compound; method; remark; binding energy of the lowest Q = 0 exciton [eV]; E_opt (first bright exciton) [eV]; optical absorption threshold at 10 per micron [eV]; reflectance at 589 nm [%]; index of refraction n for 589 nm light
M'-type lutetium tantalate; HSE06+BSE; doubtful; 1.089; 5.194; 5.276; 14.14; 2.205